Crystal, Space group, Case, Theory, WF [eV]
cubic CuNiTe, "F-43m, cubic", "(110) surface plane, 10.2 Å slab", OFR2, 4.7
tetragonal Co5FeGa4, "P4/mmm, tetragonal", "(110) surface plane, 4.0 Å slab", DFT (PBEsol), 4.8
MgSc2N, P63/mmc, "(11-20) surface, 6.4 Å film", DFT (PBEsol), 3.1
tetragonal Hf4InSn, "P4/mcc, tetragonal", "(101) surface plane, 4.3 Å slab", HSE06 hybrid DFT, 4.1
hexagonal LaNiP2Sc, "P63mc, hexagonal", "(10-10) surface plane, 10.4 Å slab", r2SCAN meta-GGA, 3.1
SrPtAgGa2, P4/nmm, "(100) surface, 4.4 Å film", r²SCAN-L, 3.2
NiAgF2, R-3m, "(11-20) surface, 7.3 Å film", AM05, 4.3
In8GaSn6, R-3, "(10-11) surface, 13.6 Å film", HISS, 4.1